{"compound": "cyclic C(CH3)CH2CH2CH2CHCH adsorbed on the Mo(110) surface", "method": "rev-vdW-DF2", "sum of net atomic Bader charges over the adsorbate [e]": -0.86, "work function shift on adsorption at 1 adsorbate per 1.12 nm² [eV]": -0.90, "highest unscaled harmonic adsorbate frequency ω_max [1/cm]": 3005}
{"compound": "Ta(HBr)NBr3 adsorbed on N-terminated ε-TaN(10-11)", "method": "rev-vdW-DF2", "remark": "some starts fell apart, so it may be short-lived", "sum of net atomic Bader charges over the adsorbate [e]": -1.30, "work function shift on adsorption at 1 adsorbate per 1.12 nm² [eV]": -0.51, "highest unscaled harmonic adsorbate frequency ω_max [1/cm]": 2322}
{"compound": "CN adsorbed on Al/Ni-terminated NiAl(110) precovered with 6.4 CN per nm²", "system": "lateral cell area: 0.94 nm²", "method": "rev-vdW-DF2", "remark": "the layer rearranges into a higher form than its reference, and a lower one may exist", "sum of net atomic Bader charges over the adsorbate [e]": -1.27, "adsorption-induced work function change [eV]": 0.65, "highest unscaled harmonic adsorbate frequency ω_max [1/cm]": 1717}
{"compound": "CH2CHC(O)CHCHCHC/Ni(111) adsorption system", "method": "rev-vdW-DF2", "remark": "close to its periodic image, so may depend on the cell's size", "sum of net atomic Bader charges over the adsorbate [e]": -1.14, "work function shift on adsorption at 1 adsorbate per 0.85 nm² [eV]": -0.85, "highest unscaled harmonic adsorbate frequency ω_max [1/cm]": 3040}
{"compound": "SiH2/Ru(0001) adsorption system", "method": "rev-vdW-DF2", "sum of net atomic Bader charges over the adsorbate [e]": 0.32, "work function shift on adsorption at 1 adsorbate per 1.02 nm² [eV]": -0.18, "highest unscaled harmonic adsorbate frequency ω_max [1/cm]": 2114}
{"compound": "SiBr4 adsorbed on hydroxylated monoclinic HfO2(-111), with 2.3 terminal OH and 2.3 bridging OH per nm²", "system": "coverage 0.76 per nm², intact", "method": "r2SCAN+rVV10", "remark": "partly dissociated, with a bond stretched by over 18%; distant slab atoms move, so it may depend on the cell's size; at best metastable, as a reacted form is lower in r2SCAN+rVV10", "adsorbate charge state from Bader charge analysis (net charge, electron gain negative) [e]": 0.20, "shift in the local vacuum level above the surface upon adsorption [eV]": 0.55}
{"compound": "CH2CH adsorbed on Al-terminated Al3Ta(110)", "method": "rev-vdW-DF2", "sum of net atomic Bader charges over the adsorbate [e]": -1.03, "work function shift on adsorption at 1 adsorbate per 1.4 nm² [eV]": -0.06, "highest unscaled harmonic adsorbate frequency ω_max [1/cm]": 3065}
{"compound": "Mo(HN(CH3)2)(NH) adsorbed on Mo/N-terminated β-Mo2N(001)", "method": "rev-vdW-DF2", "sum of net atomic Bader charges over the adsorbate [e]": -0.13, "work function shift on adsorption at 1 adsorbate per 1.08 nm² [eV]": -1.11, "highest unscaled harmonic adsorbate frequency ω_max [1/cm]": 3393}